Computed values

| Crystal | Space group | Theory | Volume [Å³ per atom] |
|---|---|---|---|
| monoclinic Fe2Co4PdPt5 | Cm | EAM (force field) | 13.0 |